Relaxed structures from a DFT study of these cases:
- Cu on Ga's site with added H near the interface of amorphous HfO2 on amorphous InGaZnO4
- Cu on Ga's site near the interface of amorphous HfO2 on amorphous InGaZnO4

They can include metastable forms and reference structures, such as a clean host or a free molecule. Learned potentials proposed many of the starting structures, and made any amorphous part.

A periodic cell (CuGa19Hf40In20O160Zn20, net moment 2 μB), relaxed in r2SCAN:
260
Lattice="11 0 0 0 11 0 0 0 26.3517" pbc="T T T"
O 7.88 1.051 0.061
O 6.061 8.4 0.108
In 1.729 9.319 0.238
O 4.39 5.71 0.432
O 5.189 0.087 0.468
Ga 0.88 4.341 0.717
O 3.445 8.27 0.667
In 9.54 2.163 0.893
O 10.389 5.603 0.89
Zn 5.242 2.026 0.993
O 0.214 7.968 1.124
O 7.636 9.784 1.536
Zn 6.985 7.5 1.594
O 7.189 5.428 1.688
In 4.851 9.569 1.824
In 1.891 1.047 1.912
In 9.703 9.56 1.865
O 0.75 10.3 1.855
O 0.758 2.845 1.986
O 1.853 5.368 1.988
Zn 7.27 0.598 2.079
O 3.666 2.16 2.2
Ga 9.003 5.516 2.236
In 3.648 6.604 2.198
O 8.789 7.459 2.315
O 6.622 2.424 2.359
Ga 0.661 6.773 2.476
O 9.231 3.668 2.645
O 9.256 0.873 2.663
O 5.366 7.749 2.788
O 3.211 10.452 2.832
Zn 2.964 3.783 2.903
Zn 6.195 4.214 2.896
O 1.996 7.831 3.133
O 5.855 10.858 3.419
O 4.519 4.896 3.474
O 10.469 5.935 3.645
Ga 1.629 9.621 3.585
Zn 4.241 0.945 3.717
Zn 8.151 2.45 3.848
In 0.109 3.847 3.794
O 10.331 9.296 3.932
O 1.23 0.62 4.105
O 7.672 5.98 4.535
In 9.125 7.605 4.525
In 10.194 0.38 4.605
O 2.002 4.002 4.589
In 5.795 7.17 4.755
Ga 6.829 10.374 4.875
O 6.783 3.258 5.04
O 3.683 6.827 4.974
O 7.287 8.644 5.001
O 10.203 2.64 5.203
O 8.168 0.667 5.251
O 3.75 1.73 5.401
O 2.084 9.442 5.445
In 3.649 4.81 5.568
Ga 7.273 4.801 5.896
In 2.031 0.621 6.102
Zn 5.436 2.158 6.082
Ga 3.01 8.02 6.151
O 5.646 5.591 6.328
O 5.976 0.072 6.378
O 9.92 7.523 6.478
O 10.963 10.738 6.505
O 4.761 8.471 6.76
Zn 0.394 8.8 6.784
Ga 10.639 3.061 6.95
Ga 7.738 0.976 7.104
O 0.076 4.775 7.439
O 8.346 4.891 7.397
O 1.816 7.434 7.404
Ga 4.867 10.137 7.53
O 1.005 1.927 7.611
O 3.275 4.487 7.591
Ga 9.762 6.108 7.594
O 6.469 2.257 7.718
Zn 5.568 6.952 7.739
O 3.137 10.737 7.737
O 9.199 2.163 7.766
Zn 1.742 5.617 8.109
O 8.447 10.593 8.1
In 10.401 0.391 8.445
O 7.219 7.255 8.686
In 7.824 3.466 8.938
O 0.598 9.548 8.852
O 5.738 10.441 9.114
Zn 2.024 2.253 9.176
Ga 4.201 4.517 9.27
O 4.543 6.397 9.274
O 10.268 6.698 9.331
In 7.555 9.176 9.283
Ga 2.386 9.98 9.291
Zn 5.516 1.434 9.461
O 3.934 2.666 9.562
O 3.673 8.844 9.918
O 6.113 4.436 10.04
O 2.396 5.411 10.112
Ga 10.899 8.352 10.09
O 2.181 0.46 10.316
O 7.22 1.939 10.274
O 10.124 0.931 10.412
Ga 3.173 7.143 10.546
O 9.093 3.965 10.551
In 6.343 6.559 10.559
O 9.266 9.044 10.623
Ga 9.653 5.697 10.773
O 1.356 2.762 10.954
Cu 4.935 9.944 10.998
O 1.405 7.93 11.082
O 6.468 8.711 11.093
In 8.349 0.629 11.365
O 5.108 0.767 11.387
Zn 0.665 0.609 11.579
In 3.38 1.855 11.605
Ga 1.702 4.424 11.639
O 8.199 6.417 11.622
Zn 6.704 3.272 11.719
O 0.013 5.239 11.917
O 4.545 6.75 11.901
O 3.49 3.937 12.142
In 9.854 3.236 12.442
In 8.584 8.431 12.573
O 0.262 9.95 12.564
O 4.197 9.48 12.688
O 7.926 2.158 12.883
Ga 4.463 5.23 12.905
Ga 1.06 8.336 12.966
O 8.073 10.49 13.029
O 6.181 4.51 13.149
O 10.762 1.559 13.195
O 2.618 1.011 13.334
Zn 5.484 8.271 13.329
O 2.015 6.694 13.449
O 10.392 7.492 13.376
O 1.168 3.915 13.593
Zn 7.747 5.784 13.705
O 7.164 7.612 13.807
O 9.383 4.605 13.982
Zn 10.263 10.718 13.957
Hf 0.224 5.726 14.132
Zn 3.301 10.323 14.136
Hf 1.413 2.124 14.472
Hf 7.415 0.968 14.618
O 4.256 5.507 14.734
O 1.861 8.87 14.72
O 5.646 2.253 15.057
O 4.704 8.242 15.219
Hf 2.997 7.139 15.257
Hf 5.677 4.23 15.398
O 8.959 10.879 15.393
O 0.66 0.319 15.517
O 8.416 2.357 15.717
O 7.344 5.21 15.678
O 6.087 10.834 15.713
O 2.868 2.612 15.847
O 1.645 5.662 15.826
O 0.07 2.796 15.928
O 10.194 6.017 15.913
O 3.356 10.728 16.044
Hf 9.193 4.265 16.193
Hf 4.522 1.262 16.517
Hf 9.99 1.155 16.575
Hf 5.826 9.023 16.715
Hf 1.313 9.742 16.704
O 7.52 8.073 16.901
O 2.409 7.866 17.121
O 10.809 8.267 17.121
O 5.385 4.258 17.329
Hf 0.601 6.417 17.441
Hf 1.767 3.355 17.482
O 10.89 4.343 17.649
O 5.078 7.386 17.842
O 10.484 10.608 17.826
O 5.85 1.459 18.03
O 8.31 4.616 17.958
Hf 6.748 6.101 18.128
Hf 9.04 8.763 18.124
O 9.332 1.992 18.301
O 3.47 2.276 18.262
O 2.26 10.273 18.338
O 2.119 5.147 18.549
O 5.118 9.899 18.492
O 7.975 10.417 18.561
O 1.026 1.986 18.663
Hf 3.552 8.497 18.989
Hf 5.22 3.207 19.147
O 8.115 7.185 19.175
Hf 9.833 3.792 19.304
O 10.591 6.123 19.314
Hf 9.665 0.433 19.642
Hf 6.311 0.237 19.733
Hf 2.559 0.842 19.678
O 5.841 5.292 19.68
O 1.666 7.772 19.67
O 9.978 8.909 19.971
O 6.847 2.498 20.156
O 4.561 1.264 20.365
Hf 1.391 5.768 20.37
O 8.636 4.787 20.54
O 0.51 0.164 20.607
O 4.272 7.586 20.629
O 3.001 9.918 20.6
O 0.434 4.035 20.722
O 9.687 2.214 20.766
O 4.169 3.824 20.783
O 8.107 0.171 20.924
Hf 9.262 6.705 20.897
Hf 0.796 9.117 21.026
O 2.272 1.991 21.383
O 5.984 9.914 21.429
Hf 4.683 5.716 21.576
Hf 7.543 3.53 21.727
O 0.169 7.023 21.744
O 7.899 7.827 21.848
Hf 0.383 2.241 21.872
O 2.559 5.934 21.98
Hf 4.184 9.219 22.24
Hf 4.129 2.328 22.315
O 6.521 5.197 22.273
Hf 7.899 9.776 22.391
O 2.082 8.686 22.593
O 10.068 9.547 22.566
O 4.032 0.216 22.833
O 6.164 2.414 22.87
O 8.968 5.652 22.863
O 5.09 7.38 23.075
O 4.156 4.282 23.205
O 8.713 2.898 23.259
O 0.608 0.812 23.449
Hf 1.537 6.96 23.447
O 0.408 3.397 23.519
Hf 7.256 6.719 23.551
O 8.514 0.114 24.013
O 7.256 8.757 24.114
O 3.261 2.112 24.289
Hf 9.692 4.422 24.345
Hf 10.399 10.414 24.369
O 3.965 9.259 24.502
O 6.121 0.303 24.566
Hf 7.311 1.992 24.578
O 0.102 6.02 24.601
O 2.959 6.336 24.698
Hf 4.124 0.234 24.863
O 5.897 5.835 24.876
O 0.616 8.628 24.883
Hf 1.202 2.06 25.001
Hf 4.006 4.345 25.171
O 8.491 6.345 25.265
Hf 4.588 7.416 25.309
O 8.241 3.602 25.614
O 5.572 3.061 25.723
Hf 7.273 10.022 25.789
O 10.793 0.805 25.919
O 10.747 3.344 25.924
Hf 10.159 7.271 25.867
O 9.302 9.249 25.905
O 2.265 3.685 26.008
O 2.383 0.383 26.113
Zn 6.862 4.836 26.237

A periodic cell (CuGa19Hf40In20O160Zn20, charge -1, net moment 1 μB), relaxed in r2SCAN:
260
Lattice="11 0 0 0 11 0 0 0 26.3517" pbc="T T T"
O 7.849 1.062 0.07
O 6.035 8.398 0.112
In 1.715 9.318 0.231
O 4.368 5.707 0.43
O 5.173 0.082 0.459
Ga 0.845 4.344 0.711
O 3.426 8.268 0.666
In 9.514 2.16 0.903
O 10.35 5.593 0.875
Zn 5.239 2.02 1.005
O 0.202 7.958 1.122
O 7.603 9.786 1.539
Zn 6.965 7.494 1.592
O 7.159 5.418 1.712
In 4.838 9.567 1.823
O 0.734 10.293 1.844
In 1.864 1.045 1.909
In 9.679 9.571 1.86
O 0.732 2.845 1.976
O 1.832 5.375 1.967
Zn 7.264 0.596 2.11
O 3.645 2.153 2.184
Ga 8.979 5.506 2.231
In 3.635 6.604 2.202
O 8.771 7.454 2.298
O 6.606 2.409 2.385
Ga 0.646 6.773 2.477
O 9.258 0.833 2.646
O 9.203 3.653 2.648
O 5.355 7.747 2.785
O 3.19 10.453 2.818
Zn 2.939 3.78 2.867
Zn 6.205 4.198 2.969
O 1.98 7.828 3.131
O 5.824 10.847 3.422
O 4.494 4.884 3.458
O 10.448 5.925 3.63
Ga 1.611 9.62 3.574
Zn 4.219 0.946 3.713
In 0.084 3.836 3.794
Zn 8.145 2.45 3.904
O 10.322 9.28 3.918
O 1.202 0.618 4.096
O 1.982 4.001 4.548
O 7.667 5.97 4.547
In 9.111 7.596 4.514
In 10.168 0.352 4.612
In 5.795 7.179 4.757
O 3.684 6.845 4.942
Ga 6.792 10.372 4.886
O 6.735 3.297 5.035
O 7.283 8.649 4.987
O 8.132 0.675 5.231
O 10.146 2.612 5.17
O 3.733 1.727 5.391
O 2.073 9.448 5.425
In 3.634 4.823 5.52
Ga 7.253 4.813 5.937
In 2.012 0.604 6.095
Zn 5.398 2.154 6.12
Ga 2.999 8.026 6.128
O 5.641 5.643 6.337
O 5.954 0.058 6.392
O 9.899 7.502 6.462
O 10.93 10.721 6.505
O 4.738 8.496 6.751
Zn 0.372 8.79 6.776
Ga 10.612 3.001 6.923
Ga 7.717 0.945 7.108
O 0.097 4.724 7.293
O 1.788 7.4 7.337
O 8.334 4.888 7.431
O 3.255 4.466 7.507
Ga 9.806 6.043 7.53
O 0.972 1.886 7.586
Ga 4.842 10.148 7.573
O 6.484 2.247 7.702
O 3.109 10.748 7.725
O 9.196 2.112 7.766
Zn 5.521 7.002 7.755
O 8.444 10.518 8.021
Zn 1.723 5.589 8.069
In 10.363 0.34 8.493
O 7.086 7.33 8.835
O 0.617 9.509 8.811
In 7.844 3.398 8.991
Zn 1.99 2.214 9.138
Ga 4.185 4.45 9.169
O 4.522 6.337 9.239
O 5.689 10.495 9.152
O 10.356 6.587 9.255
Ga 2.388 9.973 9.288
In 7.619 9.21 9.354
Zn 5.531 1.478 9.51
O 3.878 2.615 9.451
O 6.058 4.317 9.844
O 3.692 8.843 9.845
O 2.35 5.422 10.012
Ga 0.004 8.229 10.019
O 2.135 0.44 10.319
O 7.299 1.874 10.289
O 9.988 0.786 10.482
O 9.237 3.92 10.478
In 6.353 6.278 10.519
Ga 3.213 7.138 10.468
O 9.409 8.851 10.599
Ga 9.702 5.667 10.74
O 1.32 2.759 10.906
Cu 4.954 10.015 10.974
O 1.485 7.913 11.064
O 6.973 9.57 11.299
In 8.149 0.389 11.45
Ga 1.682 4.439 11.546
O 8.192 6.347 11.543
Zn 0.587 0.562 11.566
O 5.199 1.183 11.578
In 3.3 1.878 11.568
O 4.654 6.763 11.822
Zn 6.342 2.773 11.937
O 0.069 5.321 11.893
O 3.494 4.011 11.982
In 9.688 3.095 12.378
In 8.648 8.436 12.565
O 4.274 9.521 12.664
O 0.413 9.979 12.662
Ga 4.464 5.237 12.85
O 7.885 2.003 12.969
Ga 1.115 8.331 12.951
O 6.142 4.407 13.063
O 10.809 1.596 13.219
Zn 5.519 8.316 13.329
O 8.453 10.47 13.322
O 2.671 1.035 13.356
O 10.443 7.491 13.361
O 1.295 3.958 13.539
O 2.072 6.718 13.451
Zn 7.734 5.693 13.56
O 7.165 7.54 13.672
O 9.428 4.559 13.899
Zn 10.338 10.735 14.047
Hf 0.265 5.704 14.06
Zn 3.33 10.333 14.101
Hf 1.456 2.183 14.418
O 4.273 5.504 14.676
Hf 7.571 0.898 14.773
O 1.907 8.856 14.767
O 5.739 2.248 15.121
O 4.747 8.207 15.232
Hf 3.025 7.128 15.268
Hf 5.676 4.222 15.376
O 7.371 5.157 15.537
O 0.737 0.334 15.565
O 9.06 10.878 15.69
O 8.574 2.367 15.758
O 2.95 2.641 15.827
O 1.681 5.635 15.836
O 10.23 6.027 15.845
O 6.141 10.826 15.764
O 0.197 2.856 15.914
O 3.44 10.697 16.039
Hf 9.194 4.307 16.137
Hf 4.542 1.275 16.512
Hf 10.152 1.22 16.701
Hf 5.8 9.041 16.733
Hf 1.353 9.726 16.69
O 7.512 8.123 16.898
O 2.419 7.85 17.146
O 10.813 8.29 17.111
O 5.428 4.319 17.327
Hf 1.786 3.393 17.418
Hf 0.589 6.422 17.404
O 10.87 4.357 17.641
O 8.297 4.686 17.902
O 5.064 7.406 17.878
O 10.491 10.617 17.951
O 5.837 1.481 18.054
Hf 9.045 8.833 18.106
Hf 6.721 6.138 18.169
O 3.463 2.329 18.272
O 2.296 10.277 18.328
O 9.314 2.026 18.368
O 1.019 1.925 18.489
O 2.101 5.178 18.542
O 5.113 9.909 18.539
O 7.955 10.445 18.637
Hf 3.534 8.515 19.003
Hf 5.21 3.241 19.143
O 8.096 7.245 19.169
Hf 9.791 3.856 19.293
O 10.574 6.143 19.298
Hf 9.604 0.477 19.695
Hf 2.528 0.866 19.651
O 5.809 5.335 19.705
O 1.648 7.803 19.693
Hf 6.276 0.25 19.758
O 9.955 8.87 19.997
O 6.826 2.547 20.171
O 4.532 1.281 20.371
Hf 1.368 5.791 20.351
O 8.582 4.851 20.509
O 0.47 0.211 20.617
O 2.954 9.951 20.617
O 0.423 4.038 20.677
O 4.243 7.614 20.657
O 9.632 2.285 20.815
O 4.152 3.843 20.782
Hf 9.244 6.768 20.87
O 8.057 0.217 20.991
Hf 0.772 9.145 21.033
O 2.244 2.021 21.357
O 5.951 9.919 21.454
Hf 4.656 5.729 21.587
Hf 7.561 3.555 21.742
O 0.143 7.03 21.75
Hf 0.358 2.272 21.877
O 7.875 7.838 21.87
O 2.528 5.938 21.975
Hf 4.148 9.231 22.248
Hf 4.109 2.342 22.304
O 6.492 5.203 22.282
Hf 7.859 9.789 22.42
O 2.049 8.695 22.604
O 10.038 9.567 22.571
O 3.999 0.234 22.835
O 6.148 2.44 22.87
O 8.932 5.619 22.857
O 5.061 7.387 23.09
O 4.126 4.294 23.204
O 8.694 2.895 23.299
O 0.578 0.829 23.449
Hf 1.507 6.96 23.439
O 0.391 3.421 23.52
Hf 7.235 6.714 23.553
O 8.486 0.112 24.04
O 7.223 8.758 24.133
O 3.236 2.13 24.287
Hf 9.653 4.439 24.369
Hf 10.375 10.424 24.376
O 3.94 9.272 24.506
O 6.096 0.314 24.558
Hf 7.278 2.01 24.589
O 0.076 6.031 24.604
O 2.932 6.341 24.698
Hf 4.099 0.25 24.861
O 5.876 5.837 24.882
O 0.586 8.638 24.886
Hf 1.175 2.067 25
Hf 3.971 4.348 25.168
O 8.474 6.351 25.256
Hf 4.566 7.42 25.306
O 8.199 3.622 25.637
O 5.538 3.061 25.73
Hf 7.241 10.034 25.798
O 10.772 0.806 25.924
O 10.714 3.337 25.922
Hf 10.135 7.282 25.872
O 9.278 9.256 25.919
O 2.232 3.694 26.004
O 2.359 0.391 26.106
Zn 6.796 4.827 26.269

A periodic cell (CuGa19Hf40In20O160Zn20, charge -2), relaxed in r2SCAN:
260
Lattice="11 0 0 0 11 0 0 0 26.3517" pbc="T T T"
O 7.861 1.07 0.065
O 6.044 8.393 0.111
In 1.724 9.311 0.238
O 4.37 5.706 0.432
O 5.182 0.073 0.455
Ga 0.836 4.345 0.713
O 3.435 8.261 0.67
In 9.525 2.15 0.921
O 10.335 5.582 0.859
Zn 5.247 2.016 1.008
O 0.211 7.946 1.122
O 7.602 9.792 1.536
Zn 6.964 7.486 1.599
O 7.159 5.411 1.722
In 4.846 9.562 1.828
O 0.734 10.285 1.836
In 1.859 1.039 1.913
In 9.678 9.568 1.865
O 0.725 2.839 1.971
O 1.828 5.375 1.963
Zn 7.272 0.596 2.124
O 3.641 2.144 2.169
Ga 8.981 5.502 2.228
In 3.647 6.589 2.228
O 8.775 7.455 2.286
O 6.618 2.404 2.37
Ga 0.656 6.774 2.487
O 9.271 0.811 2.644
O 9.205 3.646 2.651
O 5.363 7.746 2.793
O 3.191 10.448 2.807
Zn 2.938 3.767 2.867
Zn 6.224 4.185 3.004
O 1.988 7.831 3.131
O 4.492 4.859 3.439
O 5.822 10.845 3.421
O 10.447 5.922 3.621
Ga 1.612 9.621 3.578
Zn 4.219 0.942 3.706
In 0.085 3.833 3.8
Zn 8.16 2.446 3.929
O 10.334 9.267 3.916
O 1.204 0.606 4.091
O 1.981 4.001 4.543
In 9.113 7.593 4.519
In 10.167 0.338 4.624
O 7.667 5.978 4.556
In 5.798 7.199 4.784
O 3.686 6.813 4.908
Ga 6.79 10.381 4.893
O 6.726 3.317 5
O 7.297 8.663 4.97
O 8.126 0.686 5.229
O 10.148 2.594 5.164
O 3.725 1.741 5.368
O 2.093 9.442 5.42
In 3.653 4.794 5.521
Ga 7.249 4.811 5.942
In 2.021 0.595 6.098
Zn 5.375 2.151 6.131
Ga 2.995 7.992 6.098
O 5.639 5.641 6.34
O 5.939 0.053 6.393
O 9.889 7.491 6.468
O 10.94 10.704 6.5
O 4.75 8.464 6.703
Zn 0.377 8.769 6.78
Ga 10.622 2.971 6.923
Ga 7.704 0.942 7.124
O 0.095 4.701 7.267
O 1.767 7.332 7.264
O 8.328 4.88 7.439
O 3.273 4.41 7.509
Ga 9.812 6.024 7.527
O 0.987 1.869 7.589
Ga 4.838 10.105 7.57
O 6.491 2.281 7.662
O 3.125 10.763 7.721
O 9.209 2.09 7.761
Zn 5.499 6.994 7.779
Zn 1.734 5.539 8.042
O 8.444 10.487 7.982
In 10.353 0.304 8.496
O 7.075 7.31 8.849
O 0.635 9.484 8.786
In 7.854 3.379 8.986
O 5.705 10.44 9.13
Zn 2.007 2.141 9.156
Ga 4.188 4.374 9.198
O 4.573 6.213 9.252
O 10.38 6.553 9.251
Ga 2.415 9.943 9.279
In 7.622 9.2 9.351
O 3.899 2.554 9.457
Zn 5.53 1.38 9.579
O 3.658 8.685 9.606
O 6.101 4.23 10.027
O 2.336 5.386 9.996
Ga 0.035 8.204 10.001
O 7.345 1.767 10.158
O 2.165 0.395 10.336
Ga 3.209 7.092 10.427
O 10.005 0.759 10.484
O 9.227 3.916 10.491
In 6.363 6.262 10.545
O 9.441 8.82 10.572
Ga 9.702 5.666 10.743
O 1.356 2.714 10.932
Cu 4.947 9.935 10.982
O 1.504 7.91 11.071
O 7.029 9.545 11.308
In 8.135 0.408 11.448
Ga 1.684 4.412 11.549
Zn 0.598 0.573 11.565
In 3.342 1.845 11.601
O 8.205 6.35 11.567
O 5.281 1.325 11.655
Zn 6.366 2.931 11.837
O 4.635 6.769 11.809
O 0.066 5.294 11.902
O 3.497 4.02 11.992
In 9.678 3.126 12.406
In 8.645 8.463 12.535
O 4.183 9.501 12.676
O 0.428 10 12.683
O 7.866 2.067 12.926
Ga 4.442 5.266 12.866
Ga 1.126 8.346 12.942
O 6.146 4.489 13.123
O 10.799 1.617 13.236
Zn 5.505 8.361 13.298
O 8.446 10.521 13.329
O 2.669 1.05 13.39
O 10.446 7.504 13.351
O 2.071 6.738 13.469
O 1.296 3.975 13.562
Zn 7.735 5.758 13.596
O 7.156 7.599 13.675
O 9.419 4.595 13.927
Zn 10.322 10.753 14.043
Hf 0.266 5.729 14.067
Zn 3.315 10.339 14.123
Hf 1.441 2.198 14.428
Hf 7.542 0.942 14.74
O 4.251 5.518 14.7
O 1.885 8.865 14.801
O 5.729 2.282 15.129
O 4.746 8.226 15.247
Hf 3.023 7.153 15.283
Hf 5.689 4.258 15.365
O 0.711 0.344 15.575
O 7.37 5.221 15.594
O 8.554 2.403 15.736
O 9.011 10.907 15.691
O 2.931 2.649 15.847
O 6.124 10.856 15.753
O 0.183 2.863 15.935
O 1.68 5.656 15.851
O 10.233 6.055 15.86
Hf 9.198 4.332 16.147
O 3.426 10.719 16.06
Hf 4.536 1.299 16.513
Hf 10.115 1.228 16.686
Hf 5.801 9.069 16.729
Hf 1.345 9.746 16.7
O 7.511 8.142 16.901
O 10.81 8.309 17.128
O 2.418 7.866 17.169
O 5.427 4.337 17.329
Hf 1.78 3.405 17.435
Hf 0.594 6.443 17.414
O 10.873 4.38 17.648
O 8.304 4.688 17.922
O 5.069 7.429 17.884
O 10.484 10.639 17.949
O 5.837 1.498 18.058
Hf 6.72 6.148 18.147
Hf 9.039 8.844 18.112
O 3.466 2.342 18.282
O 2.287 10.296 18.345
O 9.309 2.04 18.365
O 1.02 1.966 18.547
O 5.112 9.93 18.543
O 2.105 5.189 18.556
O 7.952 10.459 18.643
Hf 3.535 8.533 19.006
Hf 5.216 3.261 19.142
O 8.1 7.249 19.165
Hf 9.797 3.865 19.296
O 10.578 6.157 19.308
Hf 9.608 0.492 19.694
Hf 2.533 0.883 19.662
O 5.813 5.352 19.698
O 1.649 7.816 19.706
Hf 6.277 0.268 19.761
O 9.953 8.885 20.002
O 6.829 2.562 20.174
O 4.536 1.293 20.381
Hf 1.369 5.804 20.36
O 8.588 4.858 20.515
O 0.468 0.22 20.627
O 2.959 9.963 20.628
O 0.422 4.056 20.697
O 4.245 7.626 20.659
O 9.636 2.296 20.813
O 4.157 3.855 20.784
Hf 9.244 6.775 20.87
O 8.062 0.229 20.994
Hf 0.771 9.157 21.041
O 2.247 2.031 21.373
O 5.956 9.929 21.457
Hf 4.66 5.742 21.584
Hf 7.568 3.566 21.747
O 0.141 7.04 21.759
Hf 0.359 2.285 21.882
O 7.877 7.845 21.871
O 2.533 5.952 21.981
Hf 4.115 2.353 22.309
O 6.493 5.212 22.28
Hf 4.151 9.24 22.253
Hf 7.864 9.796 22.42
O 2.051 8.706 22.61
O 10.043 9.57 22.575
O 4.004 0.242 22.841
O 6.154 2.452 22.873
O 8.927 5.619 22.86
O 5.064 7.392 23.091
O 4.128 4.302 23.207
O 8.706 2.894 23.297
Hf 1.507 6.971 23.446
O 0.576 0.835 23.451
O 0.396 3.427 23.527
Hf 7.234 6.721 23.558
O 8.492 0.116 24.038
O 7.223 8.769 24.131
O 3.241 2.138 24.293
Hf 9.651 4.446 24.375
Hf 10.377 10.426 24.383
O 3.947 9.276 24.51
O 6.1 0.325 24.558
Hf 7.287 2.017 24.59
O 0.075 6.036 24.605
O 2.931 6.346 24.701
Hf 4.104 0.255 24.867
O 5.877 5.841 24.884
O 0.59 8.64 24.89
Hf 1.175 2.067 25.003
Hf 3.966 4.35 25.171
O 8.473 6.367 25.251
Hf 4.567 7.42 25.315
O 8.183 3.643 25.621
O 5.533 3.064 25.733
Hf 7.24 10.041 25.801
O 10.78 0.802 25.928
O 10.704 3.328 25.922
Hf 10.134 7.285 25.877
O 9.28 9.26 25.92
O 2.222 3.702 26
O 2.362 0.39 26.102
Zn 6.771 4.822 26.285
